DFT results

| Crystal | Case | Method | Remark | Result |
|---|---|---|---|---|
| methylated amorphous SiO2 (a model of SiOCH), with 2.8 Si-CH3 and 1.4 OH per nm², carrying the product of O-H* + Mo(C6H6)2 → O-Mo(C6H6)(C6H6·H)* | H2 adsorbed, slab cell with a surface area of 1.45 nm² | r2SCAN+rVV10 | one patch of a glass that a learned potential made; the slab may have a lower form | min. d(H···H) between adsorbate and surface 2.39 angstrom; q_Bader of the adsorbed molecule 0.00 e |
| monoclinic HfO2(-111) hydroxylated to 2.3 OH/nm² at terminal sites and 2.3 OH/nm² at bridging sites | reaction MoO2Cl2 → MoO2Cl* + Cl* at a full inhibitor layer of butanethiol (bound by BuSH + OH* → C4H9S* + H2O; 3.8 per nm²), less one molecule per cell,, surface cell area 1.31 nm², p = 10 Pa | transition-state theory on HSE06-D3(BJ)//r2SCAN+rVV10 | not checked against measurements; in the adsorbed product the ligand only bridges to the surface; the product can fall back, so it assumes a further step that takes 1 s; with estimated vibrations | log10(r_net / s⁻¹) per site at 250 °C, competing reactions neglected -2.3; log10(r_net / s⁻¹) per site at 400 °C, competing reactions neglected -1.8; log10(r_net / s⁻¹) per site at 550 °C, competing reactions neglected -2.0 |
| clean (110) surface of tantalum | reaction Ru(tmm)(CO)3 → C7H5O3Ru* + H* (by C-H scission; Ru(tmm)(CO)3 = tricarbonyl(trimethylenemethane)ruthenium), surface cell area 1.23 nm², p = 10 Pa | transition-state theory on rev-vdW-DF2//r2SCAN+rVV10 | this method missed its lab check on sticking probabilities; the adsorbed molecule has a nearly broken bond | Arrhenius activation energy of the surface reaction starting from the adsorbed state at 250 °C 0.44 eV; lg(k/s⁻¹) for the reaction starting from the adsorbed state, 250 °C 9.0 |
| clean TiN(100) versus amorphous HfO2 with a surface OH density of 6.7 per nm² | initial uptake of (cyclopentadienyl)tris(dimethylamido)zirconium with no inhibitor, precursor partial pressure 10 Pa | transition-state theory on optB88-vdW//r2SCAN+rVV10 (no better than guessing on published processes) | r2SCAN+rVV10 missed its lab check on sticking probabilities; first steps on ideal surfaces, not a film's selectivity; one patch of a glass that a learned potential made; this approach missed its lab check on selectivity; uptake on HfO2 may be too high; uptake on TiN(100) may be too high | log10 of the uptake rate ratio, TiN(100) versus HfO2, 150 °C 0.0; log10 of the uptake rate ratio, TiN(100) versus HfO2, 250 °C 0.0; log10 of the uptake rate ratio, TiN(100) versus HfO2, 350 °C -1.2 |
| hexagonal La2O3(0001) surface with a hydroxyl density of 10.0 OH/nm² | reaction O-H* + MoCl5 → O-MoCl4* + HCl at a full inhibitor layer of aniline (bound by aniline + OH* → C6H6N* + H2O; 3.3 per nm²), surface cell area 1.20 nm², p = 10 Pa | transition-state theory on optB88-vdW//r2SCAN+rVV10 | not checked against measurements; a surface atom is drawn up, over an unknown barrier; from a constrained structure, not a true saddle; other bonds change too; the adsorbed precursor is ionized, so this holds only at about one per cell; the reference layer relaxed to a lower form; the slab has a lower form; the surface has many forms, and lower ones may exist; the true top may be higher; with estimated vibrations | log10(r_net / s⁻¹) per site at 250 °C, competing reactions neglected -3.8; log10(r_net / s⁻¹) per site at 400 °C, competing reactions neglected -3.3; log10(r_net / s⁻¹) per site at 550 °C, competing reactions neglected -3.0 |
| amorphous MoO3 with an OH density of 4.1 nm⁻², as a model of native Mo oxide | reaction MoCl5 → MoCl4* + Cl* at a full inhibitor layer of butylphosphonic acid (bound by BuPO3H2 + OH* → PC4H10O3* + H2O; 3.4 per nm²), slab cell with a surface area of 1.46 nm² | rev-vdW-DF2//r2SCAN+rVV10 | not checked against measurements; a product has no bond to the surface, and might desorb; a surface atom is drawn up, over an unknown barrier; may be too low, as electrons probably enter the slab's coarsely sampled conduction band; one patch of a glass that a learned potential made | ΔE, separated reactants → adsorbed products -1.54 eV |
| clean (111) surface of copper | reaction [C4H9S]* + Ru(dmpd)2 → dmpd* + [C4H9S]Ru(dmpd) (Ru(dmpd)2 = bis(2,4-dimethylpentadienyl)ruthenium) at a full inhibitor layer of butanethiol (bound by BuSH → C4H9S* + ½ H2; 6.1 per nm²), surface cell area 1.48 nm², p = 10 Pa | transition-state theory on rev-vdW-DF2//r2SCAN+rVV10 | not checked against measurements; a surface atom is drawn up, over an unknown barrier; an inhibitor lifts off the surface, over an unknown barrier; from a constrained structure, not a true saddle; includes a rearrangement of the surface; with estimated vibrations | Arrhenius activation energy of the surface reaction starting from the adsorbed state at 250 °C 3.41 eV; lg(k/s⁻¹) for the reaction starting from the adsorbed state, 250 °C -18.5; log10 of the reaction probability per surface collision at 250 °C -34.8 |
| disordered RuO2 layer on Ru(0001), with 3.8 OH per nm² (a model of ruthenium's native oxide) | reaction C3H9Si* + H2O → C3H10OSi + H* at a full inhibitor layer of (dimethylamino)trimethylsilane (bound by SiMe3(NMe2) + H* → SiC3H9* + C2H7N; 2.5 per nm²), slab cell with a surface area of 1.57 nm² | r2SCAN+rVV10 | one patch of a glass that a learned potential made | newly formed H-O bond length in the product 0.97 angstrom |
| a-Si3N4 with 4.3 NH2/nm² and 4.3 NH/nm² | reaction N-H* + MoCl5 → N-MoCl4* + HCl at a full inhibitor layer of butyltrihydroxysilane (bound by Si(nBu)(OH)3 + NH2* → SiC4H11O3* + NH3; 3.4 per nm²), slab cell with a surface area of 1.16 nm² | r2SCAN+rVV10 | not checked against measurements; a higher saddle may lie on the way; from a constrained structure, not a true saddle; its edge-sharing tetrahedra may be unusually reactive; its electronic state is in doubt; one patch of a glass that a learned potential made; the slab has a lower form | activation energy from the adsorbed state 2.74 eV |
| clean (110) surface of tungsten | reaction Hf(NMe2)4 → Hf(NMe2)3* + NMe2* (Hf(NMe2)4 = tetrakis(dimethylamido)hafnium) at a full inhibitor layer of aniline (bound by aniline → C6H6N* + ½ H2; 2.7 per nm²), less one molecule per cell,, slab cell with a surface area of 1.48 nm² | optB88-vdW//r2SCAN+rVV10 | not checked against measurements; from a constrained structure, not a true saddle | transition-state energy relative to the separated reactants 0.34 eV; activation energy from the adsorbed state 1.52 eV; transition-state destabilization by the inhibitor (positive if raised), inhibited minus uninhibited surface at their respective best sites 3.30 eV |
| disordered RuO2 layer on Ru(0001), with 3.8 OH per nm² (a model of ruthenium's native oxide) versus amorphous SiO2 with 4.1 OH per nm² | initial uptake of dimethylbis(methylcyclopentadienyl)hafnium with no inhibitor, precursor at 10 Pa | transition-state theory on rev-vdW-DF2//r2SCAN+rVV10 (no better than guessing on published processes) | this method missed its lab check on sticking probabilities; first steps on ideal surfaces, not a film's selectivity; one patch of a glass that a learned potential made; the slab has a lower form; this approach missed its lab check on selectivity; uptake on oxidised Ru may be too high | log10 of the uptake rate on oxidised Ru over that on SiO2 at 150 °C 1.4; log10 of the uptake rate on oxidised Ru over that on SiO2 at 250 °C 2.3 |
| bare (100) face of TiC | reaction Ru(tmm)(CO)3 → Ru(tmm)(CO)2* + CO* (Ru(tmm)(CO)3 = tricarbonyl(trimethylenemethane)ruthenium), surface cell area 1.21 nm², p = 10 Pa | transition-state theory on optB88-vdW//r2SCAN+rVV10 | r2SCAN+rVV10 missed its lab check on sticking probabilities; a lower, reacted state exists; the product can fall back, so it assumes a further step that takes 1 s | log10(r_net / s⁻¹) per site at 150 °C, competing reactions neglected -5.4; log10(r_net / s⁻¹) per site at 250 °C, competing reactions neglected -7.0; log10(r_net / s⁻¹) per site at 350 °C, competing reactions neglected -8.6; log10(r_net / s⁻¹) per site at 450 °C, competing reactions neglected -9.7 |